First-principles data

compound	case	functional	remark	vacuum-referenced V 2p3/2 core-level binding energy calibrated against one experimental peak [eV]
gaseous trichlorooxovanadium (VOCl3)	V atom (bonded to O and 3 Cl), free molecule	r2SCAN ΔSCF on r2SCAN+rVV10 geometries	its lab check passed, but lacked some of these elements; its calibration, in a metal, may not carry over; less sure for a transition metal in a compound	524.43